Calculated properties

r²SCAN run on LiPtCoF6 in Cc finished: net magnetic moment = 0.0 μB per atom
PBE+U run on MnTeO3F in P21/c finished: net magnetic moment = 0.7 μB per atom